Computed values

We ran r2SCAN on Nd2MoC2 in P42/mnm and found that its formation energy is -0.3 eV per atom. When Ag3KNa2P2 in R-3m, rhombohedral is calculated with r2SCAN, the electron mass (in the ab plane) is 0.23 m_e and the electron mass (along c) is 1.1 m_e. When AsGa3O7 in R3m, rhombohedral is calculated with r2SCAN, the hole mass (in the ab plane) is 5.2 m_e and the hole mass (along c) is 6.7 m_e. When D019 Al3Ce is calculated with r2SCAN, the electrons per atom (filled shells, Ce 5d) is 2.6, the band centre from the Fermi level (filled shells, Ce 5d) is -1.91 eV, the electrons per atom (filled shells, Ce 4f) is 1.1, the band centre from the Fermi level (filled shells, Ce 4f) is -0.25 eV, the electrons per atom (filled shells, Al 3p) is 2.0 and the band centre from the Fermi level (filled shells, Al 3p) is -2.75 eV.